Calculated properties

HSE12s predicts that Br substituting for F (7-fold site) in SrAg6F8 (R-3) (1 in 16) has a calculated widest gap near the Fermi level of 2.473 eV and a calculated gap between filled and empty levels of 2.473 eV.

DFT (PBEsol) gives Se-site As (As_Se) in RbLiZnSe2 (#119) (1 in 18) a net spin moment of the cell of 1 μB and a largest spin moment on one atom of 0.358 μB.

HSE03 predicts that Nb-site vanadium (site 3 of 6) in Nb14WPt (#65) (1 in 28) has a density of states within about 0.4 eV of the Fermi level of 0.897 states/eV per atom.

HISS+SOC predicts that the double perovskite calcium magnesium tungstate (010) surface (5.6 Å film) has a calculated band gap of 5.03 eV.

DFT (PBEsol) gives Ga-site Ge (Ge_Ga) in Ni2GaO4 (#141) (1 in 4) a substitution energy of 0.47 eV.

r2SCAN+rVV10 predicts that Mg3SeS2 (#6) has a hole mass (harmonic mean over directions) of 0.787 m_e.

DFT (PBEsol) gives Al3PAs2 (Imm2) a volume of 22.1 Å³ per atom.

MACE-MPA-0 (machine-learned potential) gives the RuRh (0001) surface (#164) (17.1 Å film) a surface energy of 1.93 J/m².